Computed values

## SSb₂SeTe, 2D form
HSE03 results
theoretical min. direct gap: 1.294 eV

## antimony selenide (Sb₂Se₃), 2D form, parallel-stacked bilayer with Se directly above non-interfacial Se
optB88-vdW results
adhesion energy between the two layers: 0.380 J m-2

## In3GaTeSeS2 (space group P3m1), 1 + 1 superlattice
PBE+D3(BJ) results
directionally averaged hole effective mass (harmonic mean): 0.203 mₑ

## tetragonal Co₂GeHf (space group P4/mmm)
DFT-LDA results
average DOS within approximately ±0.4 eV of the Fermi level: 0.779 states/eV per atom